Crystal; Space group; Functional; Result
CoFeO2(OH)2; Pm; r²SCAN+U; formation energy per atom -1.30 eV atom⁻¹
ordered MgTe0.25Se0.5S0.25; I-42m; r²SCAN+rVV10; computed VBM–CBM gap 3.06 eV
LiO3; P4_2nm; r2SCAN; "largest atom-resolved magnetic moment 0.29 μB; magnetic polarization J 0.00 T; min(E_non-FM) − EFM -3.7 meV per magnetic atom"
NaTiO(BO3); P-6c2; r2SCAN; net magnetization 0.00 Bohr magnetons per atom